At the r²SCAN level, strontium rhenium oxide (SrReO$_{3}$) in Imma shows a magnetic moment of 0.00 μB per atom.

At the r²SCAN level, ReNF in P2$_{1}$/c shows a density of 10.73 g/cm³, a cohesive energy of 5.38 eV/atom and a states at Fermi level of 0.27 per eV per atom.

At the r²SCAN level, K2HgS2 in Pbcm shows a magnetic moment of 0.00 μB per atom.

At the r²SCAN level, tungsten manganese boride (WMn$_{5}$B$_{4}$) in P4$_{1}$2$_{1}$2 shows a magnetic moment of 1.04 μB per atom.

At the r²SCAN level, W2Re4C3 in Pbcn shows a bulk modulus of 358 GPa.

According to r²SCAN, ReO(CN) in P31m has a density of 7.41 g/cm³, an energy above competing phases of 356 meV/atom, a cohesive energy of 5.98 eV/atom and a states at Fermi level of 0.28 per eV per atom.

At the r²SCAN level, the Sr-Au-Bi compound SrAuBi in F$\bar{4}$3m shows a density of 9.02 g/cm³, an energy above competing phases of 44 meV/atom, a cohesive energy of 3.30 eV/atom and a states at Fermi level of 0.072 per eV per atom.

According to PBE, Er$_{3}$O$_{3}$ICl$_{2}$ in C2/m has a formation energy of -2.98 eV per atom.

According to r2SCAN+U fit to orders, lead manganese fluoride (PbMnF$_{6}$) in R$\bar{3}$ (transition: Néel) has a Curie-Weiss temperature by the fit to orders of -220 K.

At the r2SCAN+U level, potassium nickel fluoride (K$_{5}$Ni$_{2}$F$_{12}$) in R$\bar{3}$m (remark: the magnetic order is undecided) shows a magnetic moment of 0.05 μB per atom.

At the PBEsol level, titanium tantalum nitride (Ti$_{3}$Ta$_{2}$N$_{6}$) in C2/m shows a formation energy of -1.59 eV per atom.

At the r2SCAN+U level, cesium iron fluoride (CsFeF$_{3}$) in Cmmm shows a largest atomic moment of 3.52 μB, a magnetisation of 0.00 T and a lead of parallel spins over the best other order of -29 meV per magnetic atom. As measured, CsFeF3 (6H, P63/mmc) has a saturation moment per atom of 0.262 μB.